Computed values

Calculations on trigonal SnSrF₆ in #149 (+5.4% shear strain between [11-20] and [1-100]) with WC yield an energy relative to the unstrained cell of 0.967 meV/atom and a shear stress of 0.327 GPa.

Calculations on cubic CoMn in #221 (+3.6% biaxial strain in the (110) plane, other dimensions held) with MACE-MPA-0 (machine-learned potential) yield an energy relative to the unstrained cell of 38.36 meV/atom and a mean in-plane stress, positive in tension of 13.13 GPa.

With rVV10, we obtain for tetragonal SnGeO₂ in #99 (-3% biaxial strain in the (001) plane) an energy relative to the unstrained cell of 18.32 meV/atom and a mean in-plane stress, positive in tension of -6.005 GPa.

With r2SCAN, we obtain for hexagonal PbTe in #194 (+2.4% biaxial strain in the (11-20) plane, other dimensions held) an energy relative to the unstrained cell of 11.95 meV/atom and a mean in-plane stress, positive in tension of 2.142 GPa.